DFT results

Formula & Case & Theory & Remark & Initial-state O 1s core-level shift (CLS) from the mean O binding energy in the defect-free film [eV] & O 1s binding energy shift in the initial-state approximation, relative to the same atom without the defect [eV] \\
\hline
InGaZnO$_{4}$ quenched into the amorphous state at 270 K ps⁻¹ & O atom (bonded to 1 Ga and 3 Zn; 2.72 Å from the defect) at interstitial H (charge -1; as a hydroxyl; nearest metals Ga at 2.5 Å, Ga at 2.6 Å, Zn at 2.6 Å, Ga at 2.8 Å and Zn at 2.9 Å) & DFT-r2SCAN & not checked against measurements; a learned potential made the glass; it may ionize in a larger cell; metals trap two of the electrons, and in HSE06 such forms are almost never as stable as charge +1; without the cell's charged background, about 0.2 eV higher per unit of positive charge; with the core hole its sign may differ & 0.36 & 0.51 \\